Simulation summary

Crystal & Case & Functional & Remark & Harmonic freq. (intensity-weighted avg.) [cm⁻¹] & Harmonic band position after H → D exchange [cm⁻¹] \\
\hline
hydroxylated α-cristobalite SiO$_{2}$(101) (single silanols, 4.9 OH/nm²) & band of the O-H stretch of weakly hydrogen-bonded OH bonded to Si (the higher in wavenumber of 2 such; 2 modes per cell) at the reacting site before the step O-SiMe3* + AlCl3 → O-AlCl2* + SiMe3Cl (earlier: SiMe3(NMe2) binds at O-H and loses NMe2 as HNMe2), 1.6 nm² supercell & r²SCAN+rVV10 & such values missed their lab check in r2SCAN+rVV10 & 3751 & 2732 \\